Calculations on a neutral vacancy on the selenium sublattice (site 2 of 6) in β-KP$_{2}$BiSe$_{6}$ (40-atom cell) with HSE06 yield a mean radial displacement of the defect's first coordination shell (positive outward) of -0.389 Å and a maximum atomic displacement in the host lattice of 0.398 Å.